{"compound": "ilmenite NbLiO3", "method": "r2SCANh", "calculated least direct gap [eV]": 5.33, "calculated band gap with spin-orbit coupling [eV]": 5.33, "density [g/cm³]": 4.44, "energy above competing phases [meV/atom]": 33, "experimental value": "NbLiO3 (R3c): smallest direct gap 4.0 eV (single crystal, 298 K, direct transition), optical gap 3.8 eV (single crystal, approximate, absorption edge at 330 nm), density 4.7 g/cm³ (single crystal, Li-deficient)"}
{"compound": "SnPtTe", "space_group": "Pca2_1", "method": "HSE06", "calculated least direct gap [eV]": 0.38}